Computed values

formula	space group	theory	result
Fe4Ni15Zn	P4/mmm	r²SCAN with spin–orbit coupling	magnetocrystalline anisotropy constant -0.21 MJ/m³; MCA energy -0.015 meV per magnetic atom; spin magnetization 1.20 T
Sr2YPt4Ga3	#115	r²SCAN	average volume of strontium atoms by Bader partitioning 18.4 Å3; average volume of yttrium atoms by Bader partitioning 15.6 Å3; average volume of platinum atoms by Bader partitioning 27.6 Å3; average volume of gallium atoms by Bader partitioning 16.5 Å3
Y8CS3	#166	r²SCAN+rVV10	ΔE_f -1.27 eV/atom
La2Pd15Au2	#166	r²SCAN	average volume of lanthanum atoms by Bader partitioning 20.7 Å3; average volume of palladium atoms by Bader partitioning 16.7 Å3; average volume of gold atoms by Bader partitioning 18.9 Å3
RbHgAuSe2	#13	HSE	calculated smallest valence-to-conduction band separation at the same k-point 2.54 eV; calculated E_g^SOC 1.91 eV; calculated SOC-corrected minimum direct gap 2.51 eV
RbAg5Cl8	#2	r²SCAN+rVV10	magnetization M 0.00 μ_B/atom
Ba2TiNbO6	Fm-3m	r²SCAN+U	plasma energy 3.32 eV; rms band velocity at the Fermi level 4.87 ×10⁵ m/s; product of electrical resistivity ρ and carrier mean free path λ 22.1 ×10⁻¹⁶ Ω m²; transport spin polarisation 44 %
MgV3I8	#12	r²SCAN+U+rVV10	V spin moment magnitude (with SOC) 2.70 Bohr magnetons